DFT results

Crystal  Symmetry  System  Method  Lattice constant a [Å]  Lattice constant b [Å]  Lattice constant c [Å]  Density [g/cm³]  Mean distance to the nearest neighbour [Å]  Shortest distance from Al to its first shell of neighbours [Å]
GaAl2N3  Cm  +0.75% biaxial strain in the (010) plane  GGA-PBEsol  11.57  3.122  7.475  4.217  1.906  1.895